Calculated properties

With DFT (PBEsol), we obtain for UPd5Al2 [I4/mmm] a lattice parameter along the a axis of 4.126 Å, a length of lattice vector c of 14.68 Å, a density ρ of 10.95 g cm⁻³, a ⟨d_NN⟩ of 2.655 Å, a distance from palladium to the closest atom in its first coordination shell of 2.567 Å and a longest Pd–X distance (X = first-shell neighbor) of 3.160 Å.
Calculations on C20H14N2 [P-1] with DD-RSH-CAM yield a calculated bandgap of 3.90 eV.
With PET-OMAD-S (machine-learned potential), we obtain for In5SbAlN7 [R3m] (remark: without LO-TO splitting) a maximum zone-center phonon frequency (no LO-TO splitting) of 542 cm⁻¹.
With DFT (r2SCAN), we obtain for ZnPbSi4N2 [P-6m2] (on the lattice of ZnPbGe4N2) a density of electronic states g(E) within roughly 0.2 eV on either side of the Fermi level of 0.280 states/eV per atom.
With DFT (r2SCAN), we obtain for HgZn3STe3 [R3m] (+1.5% biaxial strain in the (0001) plane) a strain energy E_s of 3.418 meV per atom and a ⟨σ_∥⟩ (tension positive) of 1.337 GPa.
Calculations on VPd6In [P4/mmm] (at 2.5 GPa) with DFT (r2SCAN) yield a lattice parameter along the a axis of 3.908 Å, a length of lattice vector c of 7.865 Å, a density ρ of 11.12 g cm⁻³, a ⟨d_NN⟩ of 2.722 Å, a distance from indium to the closest atom in its first coordination shell of 2.764 Å and a longest In–X distance (X = first-shell neighbor) of 2.838 Å.
Calculations on Fe14CoCd [Cmmm] with PET-OMat-S (machine-learned potential) yield an incompressibility of 137 GPa.
With HSE12s, we obtain for Zr2TiPd2Ni2As4 [Pm] (+3% biaxial strain in the (001) plane) a calculated bandgap of 0.00 eV.
With PET-OMAD-S (machine-learned potential), we obtain for Ga5Al2P4Sb3 [R3m] a c44 of 29.07 GPa, a Poisson's ratio (Voigt–Reuss–Hill average) of 0.282, a H_V (empirical estimate) of 4.824 GPa, an aggregate compressional wave velocity V_P of 4.853 km/s, an aggregate shear-wave velocity V_S of 2.673 km/s and a Θ_D (elastic) of 308.9 K.
Calculations on BaO6 [C2/c] with DFT (PBEsol) yield a density of electronic states g(E) within roughly 0.4 eV on either side of the Fermi level of 0.728 states/eV per atom.
Calculations on NaLiPb2Cl6 [R3] (on the lattice of NaLiSn2Cl6) with DFT (r2SCAN) yield a Hill shear modulus of 7.90 GPa, a Hill-averaged Young's modulus of 20.71 GPa, a c11 of 30.15 GPa, a c12 of 17.28 GPa and a c13 of 12.20 GPa.
Calculations on Ge4SSeTe2 [R3m] (R3m order with 30% unlike pairs) with DFT (r2SCAN) yield an E_form of -0.08 eV atom⁻¹.
With DFT (r2SCAN), we obtain for CsRbZnFeH6 [P3m1] (remark: doubtful) a directionally averaged hole effective mass (harmonic mean) of 8.584 m_e.
In the lab, unstrained Se (trigonal, P3121) shows a hole mass of 1.4 m_e (density-of-states). With r2SCAN+D3(BJ), we obtain for trigonal Se [P3_121] (+3% uniaxial strain along [11-20]) (remark: doubtful) a directionally averaged hole effective mass (harmonic mean) of 0.403 m_e.
Calculations on TiAu2 [I4/mmm] (-0.75% biaxial strain in the (110) plane) with SOGGA yield a density of electronic states g(E) within roughly 0.2 eV on either side of the Fermi level of 0.614 states/eV per atom, a ⟨v_F⟩ of 1.935 10⁵ m/s, a spin polarization ratio near the Fermi energy of 24.84 %, a max. atomic spin moment m_s of 0.190 μ_B, a strain energy E_s of 2.552 meV per atom and a ⟨σ_∥⟩ (tension positive) of -3.211 GPa.
With mTASK, we obtain for AgC2N3 [Pnma] (+2.4% biaxial strain in the (100) plane) (remark: doubtful) a directionally averaged hole effective mass (harmonic mean) of 3.012 m_e.
With MACE-MPA-0 (machine-learned potential), we obtain for TaTiCo3Al3 [Pmm2] a lowest Γ-point phonon frequency excluding acoustic modes (imaginary reported as negative) of 38.79 cm⁻¹.
Calculations on In6Al3GaP10 [Pm] (-4.5% biaxial strain in the (100) plane) with hybrid DFT (HSE06) yield a lattice parameter along the a axis of 7.225 Å, a lattice constant b of 3.865 Å, a length of lattice vector c of 15.99 Å, a density ρ of 4.323 g cm⁻³, a ⟨d_NN⟩ of 2.380 Å and a distance from gallium to the closest atom in its first coordination shell of 2.299 Å.
Calculations on La4Sn2O [I4/mmm] with LAK (remark: doubtful: it includes the strain energy of another functional's geometry) yield an E_form of -1.44 eV atom⁻¹.
With DFT (r2SCAN), we obtain for Ta6VRu [I4/mmm] a lattice parameter along the a axis of 4.548 Å, a length of lattice vector c of 13.03 Å, a density ρ of 15.25 g cm⁻³ and a ⟨d_NN⟩ of 2.767 Å.
Calculations on V2S5 [Pmmn] with rev-vdW-DF2 yield an E_onset (α = 10 μm⁻¹) of 0.781 eV, a spectral reflectance at 589 nm of 38.35 %, a n(589 nm) of 3.581, an optical constant k at λ = 589 nm of 1.499, a n(193 nm) of 0.973 and an optical constant k at λ = 193 nm of 1.120.
Calculations on Co7Ga3 [C2/m] with MACE-MPA-0 (machine-learned potential) yield a cell volume per atom of 11.7 Å^3/atom.
In the lab, unstrained TiO2 (anatase, I41/amd) shows a band gap of 3.2 eV (bulk). Calculations on anatase TiO2 [I4_1/amd] (+2.25% shear strain between [001] and [110]) with DD-RSH-CAM yield a calculated bandgap of 4.60 eV.
Calculations on Ba2EuSb2 [P-3m1] with DFT (PBEsol) yield an incompressibility of 29 GPa.